{"formula": "Fe3MnSi4", "sg": "R3", "xc": "DFT (PBEsol)", "density of electronic states g(E) within roughly 0.4 eV on either side of the Fermi level [states/eV per atom]": 0.861, "spin polarization P close to the Fermi level [%]": -7.86, "largest atomic spin magnetic moment [μ_B]": 0.495}
{"formula": "Al4CuRh5", "sg": "P4/mmm", "case": "(110) face, film thickness 4.2 Å", "xc": "SevenNet-l3i5 (machine-learned potential)", "surface energy γ [J m-2]": 1.62}
{"formula": "Co2Mn5", "sg": "C2/c", "case": "(110) face, film thickness 7.9 Å", "xc": "MACE-MPA-0 (machine-learned potential)", "surface energy γ [J m-2]": 2.77}
{"formula": "SrMg2Y", "sg": "P4/mmm", "case": "(110) surface, 5.6 Å film", "xc": "MACE-MPA-0 (machine-learned potential)", "surface energy γ [J m-2]": 0.60}